Simulation summary

At the r2SCAN+U level, tetragonal Mg₃₀ZnNiO₃₂ [No. 123] shows a Pugh ratio (K/G) of 1.28, a longitudinal acoustic velocity of 9.51 km s⁻¹, a shear-wave speed cs of 5.88 km s⁻¹, a Debye velocity of 6.49 km s⁻¹, a θD of 919 K and a minimum lattice thermal conductivity of 2.7 W m-1 K-1. According to r2SCAN+rVV10, tetragonal Rb₅AuO₂Se [No. 123] has an electric field gradient Vzz at O of 10.9 ×10²¹ V/m², an electric field gradient asymmetry η at the oxygen nucleus of 0.00, an absolute value of the nuclear quadrupole coupling constant of oxygen of 6.77 MHz, a highest NQR transition frequency for O of 2.03 MHz and an electric field gradient Vzz at Se of 0.00 ×10²¹ V/m².